{"compound": "bond cleavage in gaseous SbOBr⁻ yielding SbO⁻ and a neutral Br atom", "method": "ωB97M-V//ωB97X-D3(BJ)", "remark": "not checked against measurements", "dissociation energy (T = 0 K) [eV]": 3.28}
{"compound": "gas-phase dissociation SnH(SiH3)⁺ (rearranged) → SnH + SiH3⁺", "method": "ωB97M-V//ωB97X-D3(BJ)", "remark": "not checked against measurements", "dissociation energy (T = 0 K) [eV]": 2.83}
{"compound": "gas-phase dissociation Sn(NMe2)4⁻ → Sn(NMe2)3⁻ + NMe2", "method": "ωB97M-V//ωB97X-D3(BJ)", "remark": "not checked against measurements", "dissociation energy (T = 0 K) [eV]": 0.38}
{"compound": "fragmentation of gaseous HfI⁺ to Hf⁺ and neutral I", "method": "ωB97M-V//ωB97X-D3(BJ)", "remark": "not checked against measurements; includes a large, rough spin-orbit shift; spin-contaminated; an atom's spin-orbit lowering may be too small", "dissociation energy (T = 0 K) [eV]": 2.95}
{"compound": "bond cleavage in gaseous InH₃(AsH₃)⁻ yielding InH₂(AsH₃)⁻ and a neutral H atom", "method": "ωB97M-V//ωB97X-D3(BJ)", "remark": "not checked against measurements", "dissociation energy (T = 0 K) [eV]": 2.06}
{"compound": "gas-phase dissociation BH3(NHMe2)⁺ → BH3⁺ + HNMe2", "method": "ωB97M-V//ωB97X-D3(BJ)", "remark": "not checked against measurements", "dissociation energy (T = 0 K) [eV]": 4.52}
{"compound": "gas-phase dissociation ZrCl4(NHMe2)⁻ → ZrCl3(NHMe2) + Cl⁻", "method": "ωB97M-V//ωB97X-D3(BJ)", "remark": "not checked against measurements", "dissociation energy (T = 0 K) [eV]": 2.45}
{"compound": "gas-phase dissociation Si(O)Me2⁻ → Si(O)Me + CH3⁻", "method": "ωB97M-V//ωB97X-D3(BJ)", "remark": "not checked against measurements", "dissociation energy (T = 0 K) [eV]": 3.86}